Simulation summary

HISS predicts that vanadium substituting for Al in rhombohedral LaAlO₃ (R3̄c) (spin-polarized, total moment 0 μB at charge state +2 and 1 μB at charge state +1) (remark: the carrier changes its orbital on the way; such barriers missed their lab check, and real ones can be far lower) has a classical capture barrier from the configuration-coordinate curves (hole capture at charge +1) of 0.08 eV and a Marcus capture barrier (hole capture at charge +1) of 0.07 eV.
r2SCAN+rVV10 predicts that wurtzite-structure ZnO with 8.33% of its cation sites occupied by Cd ((0001)-oriented film at +3% biaxial strain, single Zn₄₄Cd₄O₄₈ special quasirandom structure, monodomain) (remark: not checked against measurements) has a piezoelectric constant e33 of 1.90 C/m², a piezoelectric constant e31 of -0.45 C/m², a piezoelectric constant e15 of -0.41 C/m² and a piezoelectric constant e31,f of a clamped film of -1.81 C/m².
r2SCAN ΔSCF on r2SCAN+rVV10 geometries gives a C atom (in CH3; bonded to 3 H, and to Si of the surface) of reacted AlMe2(OiPr) (split into C4H10AlO (on Ge and Si) and CH3 (on Si)) on bare Si₀.₅Ge₀.₅(100) slab with surface dimers buckled in a p(2 × 2) pattern (at a coverage of 0.82/nm²) (remark: not checked against measurements; one random arrangement of the alloy; other products may be lower) a core-level C 1s binding-energy shift (relative to C bonded to 3 H and Al in gaseous AlMe2(OiPr)) of -0.63 eV, an initial-state part of the C 1s shift (relative to C bonded to 3 H and Al in gaseous AlMe2(OiPr)) of 1.41 eV and a final-state (screening) part of the C 1s shift (relative to C bonded to 3 H and Al in gaseous AlMe2(OiPr)) of -2.04 eV.
rev-vdW-DF2 gives atomic Cl adsorbed on Al/Co-terminated CoAl(110) precovered with 6.6 Cl per nm² (0.91 nm² cell) a net Bader charge on the adsorbate of -0.61 e, a work function change on adsorption of 0.06 eV and a highest harmonic wavenumber of the adsorbate of 232 cm-1.
CCSD(T)//ωB97X-D3(BJ) predicts that the gas-phase abstraction reaction of O atoms with Al(C₂H₅)₃ to give Al(CH₃CH)(C₂H₅)₂ and OH has a reaction enthalpy at 298 K of -38.9 kJ/mol.
r2SCAN+rVV10 with PBEsol's Born charges and ε∞ gives anatase TiO₂ co-doped with 1 In on Ti and 1 Cl on O sites per 16 formula units (lowest-energy arrangement found, σ = 0, space group Pm, anatase reference axes with a ≤ b, monodomain at 0 K, constant strain) (remark: this method missed its lab check; the cell is polar, so this may be a frozen ferroelectric's response) a mean static permittivity of 65.1, a static permittivity along a of 77.3, a static permittivity along b of 91.6 and a static permittivity along c of 26.4.
RPBE//r2SCAN+rVV10 predicts that the etch step CCl4(g) → CCl3 (on 1 Sr) + Cl (on 2 Sr), where the CCl3 is held only through its Cl, with no bond from its C to the surface (CCl4 breaking its C-Cl bond) on bare tetragonal SrTiO3(001), SrO-ended (1.21 nm² cell) (remark: not checked against measurements) has an adsorption energy before reaction (negative if bound) of 0.03 eV and an energy of the same dissociation (from the separated reactants to its lowest product found, which may be bonded otherwise than in the equation) of 0.63 eV.
PBEsol on r2SCAN geometries predicts that vacancy-assisted Mn migration in hexagonal MoC (P6̄m2) (Mo-site substitutional–vacancy pair, vacancy also on the Mo site) has a magnetic moment of Mn (at the transition state) of 0.81 μB.